Compound	Case	Theory	Remark	Change in the vacuum-to-vacuum electric potential difference, top minus bottom [mV]	Switchable 2D polarisation (half the magnitude of the change in vertical dipole per unit area) [pC/m]
antiparallel bilayer of CdI2-type ZnBr2 on ZrS2 sliding from AbC AcB to AbC BaC stacking	registry given bottom first, anions in caps, strained to a shared lattice constant a	HSE06-D3(BJ) on r2SCAN+rVV10 geometries	not checked against measurements	-20.9	0.092
In2S3 bilayer of the α-In2Se3 type, fourfold faces on the outside, going from AbBcA BaCcB to AbBcA CbAaC stacking by sliding	biaxial strain of -4%, stacking sequence read from the bottom up, capital letters denote anions	HSE06-D3(BJ) on r2SCAN+rVV10 geometries	not checked against measurements; a layer's own planes slip at some shifts, so it may keep its form only by symmetry	-0.9	0.004